Computed values

| compound | space group | case | theory | remark | result |
|---|---|---|---|---|---|
| divanadium nitride (V2N) | P-31m, no. 162 | silver-for-vanadium substitution | r2SCAN | - | Ag Bader charge -0.22 e; magnetic moment on the Ag atom 0 Bohr magnetons; relaxation volume ΔV_rel 6.1 Å³; d_min(Ag-N) 2.19 Å; d_min(Ag-V) 2.66 Å |
| IrAl | Pm-3m | Ag migration by the vacancy mechanism, on Al's site, paired with a vacancy of Al | r2SCAN | - | Bader charge on Ag at the saddle point 0.09 e; Ag magnetic moment at the saddle point 0 Bohr magnetons; defect relaxation volume in the saddle-point configuration 5.8 Å³; nearest silver-iridium distance at the transition state 2.44 Å |
| Ni2Al3 | P-3m1, no. 164 | silver-for-nickel substitution | r2SCAN | - | Ag Bader charge -2.23 e; magnetic moment on the Ag atom 0 Bohr magnetons; relaxation volume ΔV_rel 9.3 Å³; d_min(Ag-Al) 2.49 Å; d_min(Ag-Ni) 2.76 Å |
| zirconium carbide (ZrC) | Fm-3m, no. 225 | additional atom of silver, kick-out configuration on an C site | r2SCAN | - | Ag Bader charge -0.75 e; magnetic moment on the Ag atom 0 Bohr magnetons; relaxation volume ΔV_rel 26.9 Å³; d_min(Ag-C) 2.55 Å; d_min(Ag-Zr) 2.58 Å |
| an extra Ag atom in amorphous Si3N4 | - | charge -1, mean over cells' lowest sites | r2SCAN | a learned potential made the glass; the guest binds to a flaw of the glass in some cells | q_Bader(Ag) 0.42 e; total magnetic moment 0.0 Bohr magnetons |